First-principles data

Crystal, Symmetry, Case, Theory, Result
O9Sr3W2, C2/c, interstitial Mg (Mg_i), "r2SCAN, against HSE06's band edges", "defect's deepest level, from the nearer band edge 0.78 eV"
MgSc2S4, Fd-3m, interstitial H, "r2SCAN+rVV10, against HSE06's band edges", "defect's deepest level, from the nearer band edge 0.52 eV; defect's donor level, below the conduction-band bottom 0.52 eV; defect's acceptor level, above the valence-band top 2.10 eV"
ordered Sn0.25Ge0.75O2, Immm, substitutional Te impurity at the Sn site (Te_Sn), "r2SCAN, against HSE06's band edges", "defect's deepest level, from the nearer band edge 0.83 eV"
Bi2S3, Pnma, interstitial H (H_i), "r2SCAN+rVV10, against HSE06's band edges", "defect's deepest level, from the nearer band edge 0.25 eV; defect's donor level, below the conduction-band bottom 0.25 eV; defect's acceptor level, above the valence-band top 1.73 eV; formation energy of interstitial H⁺ at the valence-band top -0.47 eV"
HgCd2S3, Cc, Na on Cd's site, "r2SCAN+rVV10, against HSE06's band edges", "defect's deepest level, from the nearer band edge 0.42 eV; defect's donor level, below the conduction-band bottom 1.11 eV; dopant acceptor level above the valence-band top 0.42 eV"
Bi2O2S, Pnnm, Zr on Bi's site, "r2SCAN, against HSE06's band edges", "defect's deepest level, from the nearer band edge 0.37 eV"
BiO6Y3, R-3, substitutional Na impurity at the Y site (Na_Y), "r2SCAN, against HSE06's band edges", "defect's deepest level, from the nearer band edge 1.02 eV"
6H-SiC, P63mc, Zn on Si's site, "r2SCAN, against HSE06's band edges", "defect's deepest level, from the nearer band edge 1.37 eV"
Ba3TaAs3O, Pnma, K on Ba's site, "r2SCAN+rVV10, against HSE06's band edges", "defect's deepest level, from the nearer band edge 0.24 eV; defect's acceptor level, above the valence-band top 0.24 eV"
1T-ZrS2, P-3m1, Al on Zr's site, "r2SCAN+rVV10, against HSE06's band edges", "defect's deepest level, from the nearer band edge 0.23 eV; defect's donor level, below the conduction-band bottom 1.45 eV; Al's acceptor level above the valence-band top 0.23 eV"
B3Si, Imma, substitutional Al impurity at the Si site (Al_Si), "r2SCAN, against HSE06's band edges", "defect's deepest level, from the nearer band edge 1.02 eV; dopant acceptor level above the valence-band top 1.16 eV"
As5RbSr2, Cmc21, interstitial H (H_i), "r2SCAN+rVV10, against HSE06's band edges", "defect's deepest level, from the nearer band edge 0.38 eV; defect's donor level, below the conduction-band bottom 0.66 eV; defect's acceptor level, above the valence-band top 0.38 eV; formation energy of interstitial H⁺ at the valence-band top 1.01 eV"